Calculated properties

DFT-PBEsol gives FeMnB$_{2}$ in No. 44 a density of states within about 0.2 eV of the Fermi level of 0.690 states/eV per atom, a mean Fermi velocity of 2.563 10⁵ m/s, a shear modulus (Hill average) of 158.1 GPa, a Young's modulus (Hill average) of 401.5 GPa, a Poisson's ratio (Hill average) of 0.270 and a longitudinal speed of sound in a polycrystal of 8.676 km/s. DFT (r2SCAN) gives In$_{3}$Pd$_{2}$ in No. 164 (+2.4% [0001] uniaxial strain, lateral dimensions fixed) a density of states within about 0.2 eV of the Fermi level of 0.279 states/eV per atom and a uniaxial stress, positive in tension of 3.971 GPa. AM05 predicts that InAuNi$_{2}$ in No. 123 (lattice fixed to that of Pd$_{2}$AuIn) has a density of states within about 0.2 eV of the Fermi level of 0.485 states/eV per atom and a largest spin moment on one atom of 0.000 μB. DFT-PBEsol predicts that ordered Ge$_{0.5}$Sn$_{0.5}$VC in No. 156 (remark: doubtful: the cells may be in different spin or electronic states, so their differences needn't come from the stated change) has a density of states within about 0.2 eV of the Fermi level of 0.790 states/eV per atom, a spin polarisation near the Fermi level of -8.32 % and a largest spin moment on one atom of 0.987 μB. GFN1-xTB (tight binding) predicts that WZrS2Se2 in P3m1 (+1.6% biaxial strain in the (0001) plane) (remark: doubtful: it relaxed to a cell whose proportions differ from the given one's by over 8%) has a density of states within about 0.2 eV of the Fermi level of 0.645 states/eV per atom, an energy relative to the unstrained cell of 5.647 meV/atom and a mean in-plane stress, positive in tension of 2.704 GPa. rSCAN predicts that Pt$_{3}$S$_{2}$ in No. 155 has a density of states within about 0.2 eV of the Fermi level of 0.354 states/eV per atom. hybrid DFT (HSE06) predicts that RhZr$_{2}$Mg in No. 99 (uniaxial strain ∥ [110]: +0.5%) has a density of states within about 0.2 eV of the Fermi level of 0.378 states/eV per atom, a mean Fermi velocity of 4.918 10⁵ m/s, an energy relative to the unstrained cell of 0.242 meV/atom and a uniaxial stress, positive in tension of 0.675 GPa. DFT-PBEsol gives GaP in No. 194 a density of states within about 0.2 eV of the Fermi level of 0.365 states/eV per atom, a mean Fermi velocity of 7.729 10⁵ m/s and an energy relative to the zinc blende structure of 382.8 meV/atom. LAK predicts that gamma′-Co$_{3}$Ta (+2.4% biaxial strain parallel to (111)) has a density of states within about 0.2 eV of the Fermi level of 0.667 states/eV per atom, a mean Fermi velocity of 2.755 10⁵ m/s, an energy relative to the unstrained cell of 22.59 meV/atom and a mean in-plane stress, positive in tension of 11.77 GPa. DFT (LDA) gives RhVSb in No. 216 (external pressure of 5 GPa) a density of states within about 0.2 eV of the Fermi level of 0.868 states/eV per atom, a mean Fermi velocity of 1.799 10⁵ m/s, a spin polarisation near the Fermi level of 96.63 % and a largest spin moment on one atom of 1.006 μB. HSEsol predicts that Zn$_{2}$LaP$_{2}$ in No. 139 has a density of states within about 0.2 eV of the Fermi level of 0.222 states/eV per atom. DFT (LDA) gives SnTaZrS$_{6}$ in No. 156 (external pressure of 1 GPa) a density of states within about 0.2 eV of the Fermi level of 0.273 states/eV per atom. PBEsol+D3(BJ) predicts that ordered LaIn$_{0.5}$Al$_{0.5}$ in No. 123 has a density of states within about 0.2 eV of the Fermi level of 0.545 states/eV per atom and a mean Fermi velocity of 3.345 10⁵ m/s. PBEsol+SOC gives Ti$_{4}$TaCN$_{4}$ in No. 156 (remark: doubtful: the run may have ended in a false, metastable or unconverged electronic or spin state) a density of states within about 0.2 eV of the Fermi level of 0.690 states/eV per atom and a largest spin moment on one atom of 0.513 μB. DFT (LDA) predicts that La$_{4}$As in No. 221 has a density of states within about 0.2 eV of the Fermi level of 1.799 states/eV per atom. DFT (r2SCAN) gives Co$_{3}$ScB in No. 221 a density of states within about 0.2 eV of the Fermi level of 0.431 states/eV per atom, a spin polarisation near the Fermi level of -49.84 % and a largest spin moment on one atom of 0.564 μB.